DFT results

baddeleyite (ZrO<sub>2</sub>), carbon–vacancy defect pair (C<sub>O</sub>–V<sub>O</sub>), charge -1, spin 1/2, on the O site with 4 Zr at a mean 2.21 Å and the O site with 3 Zr at a mean 2.09 Å, about C1 symmetry, nucleus: Zr with 5 O at 2.11 to 2.20 Å and 1 C at 2.12 Å, 4.15 Å from the atom with the most spin | DFT-HSE06 (remark: hardly checked against measurements for such a metal; much of the isotropic part may be the PAW potential's error; the isotropic part is numerically unsure by about 3 MHz; the orbital term is left out, and may be large; the isotropic part lacks core polarization) | principal ⁹¹Zr hyperfine value (smallest in size): 2.24 MHz | principal ⁹¹Zr hyperfine value (middle in size): -4.30 MHz | principal ⁹¹Zr hyperfine value (largest in size): -16.5 MHz